r²SCAN predicts that UCo₂BeSi (P4/nmm) has a modulus of rigidity of 74 GPa and a Young's modulus (Y) of 190 GPa.
r²SCAN gives LiTi2IrSn2 (I-42d) a modulus of rigidity of 45 GPa and a Young's modulus (Y) of 117 GPa.
r2SCAN+rVV10 gives Lu2CdSe4 (Fd-3m) a modulus of rigidity of 20 GPa and a Young's modulus (Y) of 55 GPa.
r²SCAN gives LiCo2As2 (I4/mmm) a modulus of rigidity of 34 GPa and a Young's modulus (Y) of 90 GPa.